* Rh in place of one Cu atom 3.6 Å below the Cu(100) surface: r²SCAN+rVV10 on rescaled rev-vdW-DF2 geometries (remark: the same calculation in rev-vdW-DF2 missed its lab check on pure metals) substitution energy of Rh for Cu relative to bulk Rh and bulk Cu -0.01 eV, E_seg (vs. equivalent site 5.4 Å deep, negative when this site is preferred) 0.01 eV
* gaseous CrO2(OH)(OiPr)⁺, doublet, cation of: hydroxo(isopropoxo)dioxochromium: ωB97X-D3(BJ) (remark: the ion is at best metastable) Hirshfeld charge on Cr 0.88 e, Hirshfeld net atomic charge of each oxygen atom bonded only to the central chromium atom -0.20 e, net Hirshfeld charge of the hydroxide ligand -0.01 e, sum of Hirshfeld atomic charges over the isopropoxido ligand 0.53 e, Hirshfeld ρs(Cr) -0.08, Hirshfeld spin population on each terminal O atom bonded to the central Cr 0.05
* SnO₂ (amorphous), one triplet O2 molecule: r²SCAN on r²SCAN+rVV10 geometries (remark: not checked against measurements; a learned potential made the glass; the search can miss sites where the gas takes an electron or reacts; in some cells the gas is partly an ion, which semilocal DFT favours, or some of the gas's spin passes to the glass, or a lower path may be missing, or what the saddle joins is unconfirmed, or the barrier is only a lower bound for its path, or the top is approximate, as no saddle converged, or one of the path's saddles is unconfirmed, so the barrier may be too low) median percolation barrier for permeation through 5 glass cells, each measured from the free gas 4.05 eV, median diffusion barrier over 5 cells (highest point on the lowest-barrier path through the glass, relative to the lowest-energy site) 2.71 eV
* a-Ga₂O₃, Ga atom (bonded to 4 O; 3.93 Å from the defect) at an O vacancy with one H 2.6 Å away (charge -1; as H on metal; the missing O was bonded to 4 Ga; the metals nearest to the vacant site are Ga at 1.5 Å, Ga at 1.8 Å, Ga at 2.3 Å, Ga at 2.3 Å and Ga at 3.3 Å): HSE06 on r²SCAN geometries (remark: such values missed their lab check; a learned potential made the glass; metals trap two of the electrons; the sign means little, as η is near 1) ⁷¹Ga QCC (C_Q) -18.1 MHz
* rock salt-type Al₀.₇₅Sc₀.₂₅N:Mg,Ti (8.33% Mg, 8.33% Ti, relative to all cations), zero pressure, one Al₂₈Sc₁₂Ti₄Mg₄N₄₈ SQS: r²SCAN+rVV10 average QTAIM atomic charge of Al 2.53 e, average QTAIM atomic charge of Sc 1.89 e, average QTAIM atomic charge of Mg 1.71 e, average QTAIM atomic charge of Ti 2.09 e, average QTAIM atomic charge of N -2.26 e
* bare MgO(100) surface, N atom (bonded to 2 C and Zr) of intact adsorbed Zr(NMe2)4, areal coverage of 0.71 per square nanometer: PBEsol ΔSCF on r²SCAN+rVV10 geometries (remark: not checked against measurements) change in N 1s binding energy from that of N bonded to 2 C and Zr in tetrakis(dimethylamino)zirconium vapour -0.93 eV
* pristine tungsten (110) surface, one impact of a neutral 75 eV Ar atom, perpendicular impact on a slab at 0 K, lateral offsets of 0.87 Å from an uppermost W and 0.84 Å from W lying 2.1 Å below the top, depth positive below the highest host atom: r²SCAN molecular dynamics (remark: one trajectory, not a mean) distance from the projectile to the nearest atom at 0.7 fs 4.26 Å, distance from the projectile to the nearest atom at 4.1 fs 3.63 Å, distance from the projectile to the nearest atom at 7.5 fs 3.00 Å, distance from the projectile to the nearest atom at 10.9 fs 2.39 Å, distance from the projectile to the nearest atom at 14.4 fs 1.80 Å, distance from the projectile to the nearest atom at 18.4 fs 1.37 Å
* layered hexagonal ZnO with its layers held flat and Se on 2.08% of the anion sites, Zn₄₈O₄₇Se cell at its equilibrium lattice parameters: r²SCAN+rVV10 (remark: not checked against measurements) lattice parameter a 3.425 Å, lattice constant c 4.494 Å